DFT results

rev-vdW-DF2 gives the band of the symmetric Si-H stretch of SiH3 bonded to Ge (one mode per cell) at the reacting site after the step Si2H6(g) → SiH3* + SiH3* (at the two atoms of one dimer (bare Si and bare Ge)) on Si(001)-2×1 with adsorbed H on all spectator sites (2.4 nm² per periodic cell) (remark: not checked against measurements; the product may have lower forms) an infrared intensity I$_⊥$ (per cell, field perpendicular to the surface plane) of 20 km/mol.